DFT results

crystal; space group; system; expt.; theory; remark; electron affinity [eV]
TeSO4; No. 46; (010) facet, 12.3 Å film; -; BEEF-vdW; -; 4.37
NaNiO2; Pmmn; (010) surface, 9.0 Å film; -; PBEsol; -; 3.93
tetragonal double perovskite Sr2ZnWO6; -; (100) facet, 8.3 Å film; -; PBEsol; -; 3.23
Sn2PtS6; -; neutral tin on the sulfur site (next to 3 Sn) in a sheet, 27-atom cell; -; HSE12; doubtful; 5.17
MgCdSTe; No. 160; (11-20) facet, 4.3 Å film; -; N12; -; 3.02
HfSnPtSe6; -; neutral hafnium on the tin site in a sheet, 36-atom cell; -; rev-vdW-DF2; -; 5.02
AgBSe2; I-42d; (110) surface, 8.0 Å film; -; r2SCAN; -; 3.64
CaCu2S2; P-3m1; (11-20) surface, 11.5 Å film; -; EV93; -; 2.25
NbSe2IBr; P-1; sheet, 1 layer; -; r2SCAN+rVV10; -; 4.12
Ba2TlPCl2; P-6m2; (11-20) surface, 4.4 Å film; -; PBEsol; -; 2.47
Rb2PdI6; No. 87; (101) facet, 19.0 Å film; -; HSE06; -; 5.05
AlSb; No. 136; (100) facet, 11.2 Å film; AlSb (F-43m): electron affinity = 3.64 eV; r2SCAN+D3(BJ); -; 4.63
Ba2CN2I2; No. 12; (010) facet, 9.5 Å film; -; vdW-DF2; -; 2.50
cotunnite-type MnF2; No. 62; (001) facet, 3.4 Å film; -; HSEsol; not the ground state; 2.83
BPSe4; No. 82; (100) facet, 11.2 Å film; -; r2SCAN; -; 4.03
Mg2ZnO3; No. 40; (010) facet, 4.0 Å film; -; r2SCAN+D3(BJ)-ATM; -; 3.10
RhAsS; No. 29; (010) facet, 11.5 Å film; -; TASK; -; 4.25
Cu2TeBr6; No. 148; ultrathin sheet, 1 layer; -; HSE06+D3; -; 4.19
hexagonal YH3O3; -; (0001) facet, 7.0 Å film; -; vdW-DF-cx; -; 1.14
Te2Se; R3m; sheet, 1 layer; -; vdW-DF-C09; doubtful; 5.07
Bi2Se2Te; -; sheet; -; r2SCAN-L; doubtful; 4.46
B2NAs; C2; sheet, 2 layers; -; HSE06@PBE; -; 3.36
LiCrGe2O6; No. 15; (001) facet, 10.2 Å film; -; r2SCAN+rVV10; -; 4.87
BeZnS2; No. 31; (010) facet, 14.5 Å film; -; LDA; -; 3.41
Pd3V2S8; No. 164; ultrathin sheet, 1 layer; -; rVV10; -; 5.23
ordered GaP0.6As0.4; No. 44; (100) facet, 5.9 Å film; -; HSE06; -; 4.71
Ba4SiCl4; C2/m; (110) surface, 13.2 Å film; -; WC; -; 2.03
TiPtSe4; No. 12; ultrathin sheet, 3 layers; -; optB88-vdW; -; 4.99
BiSbSe2Te; R3m; sheet, 2 layers; -; PBEsol+D3; doubtful; 4.61
ordered MoSe0.5S1.5; -; ultrathin sheet; -; HSE06; doubtful; 4.21
Hf3TiS3Se5; No. 6; ultrathin sheet, 1 layer; -; HISS; -; 5.13
ordered InP0.2As0.8; No. 44; (010) facet, 10.7 Å film; -; mBEEF; -; 4.23